At the DFT-r2SCAN level, interstitial oxygen (O$_{i}$) diffusion in vanadium aluminium carbide [P6$_3$/mmc] (highest saddle point for diffusion in the (001) plane, O coordinated by 2 Al and 1 V) shows a shortest O-Al distance of 1.80 Å, a shortest O-V distance of 1.94 Å, a distance of O from the nearest ideal Al site of 1.58 Å and a length of O's hop of 1.91 Å.
According to DFT-r2SCAN, O at the Σ5 (210)[001] symmetric tilt grain boundary in fcc Al (interstitial segregant, 2.8 atoms/nm² of boundary) has a shortest O-Al distance of 1.87 Å and an expansion normal to the boundary, relative to the clean one of 0.17 Å.